With DD-PBE0 on HSE06 geometries, we obtain for Cu substituting for In (Cu(In)) in c-In₂O₃ (charge +1, spin 3/2, on the In site with 6 O at a mean 2.18 Å, about C1 symmetry, nucleus: In with 6 O at 2.11 to 2.26 Å, 3.97 Å from the atom with the most spin) (remark: the ground state is unsure; the isotropic part lacks core polarization) an indium-115 isotropic HFC constant of -51.8 MHz and a ¹¹⁵In anisotropic HF coupling A_aniso (A∥ = A_iso + 2A_aniso) of -1.11 MHz.